Simulation summary

| compound | symmetry | theory | TDDFT principal electron energy-loss peak position [eV] |
|---|---|---|---|
| EuPt3B | P4mm | time-dependent LDA | 32.4 |